Simulation summary

Sc3AlN4 (space group Pm) by PBEsol → mean atomic volume 12.4 Å3/atom
monoclinic InSe (space group C2/m) by PET-OMAD-S+D3(BJ) (machine-learned potential) → mean atomic volume 23.8 Å3/atom
ordered Sc0.5Al0.5N (space group P4/mmm), biaxial ε∥ = +1.6%, (100) plane by PBEsol → mean atomic volume 10.2 Å3/atom
Hg6S3Se2Te (space group P3m1) by Stillinger-Weber (force field) → mean atomic volume 27.3 Å3/atom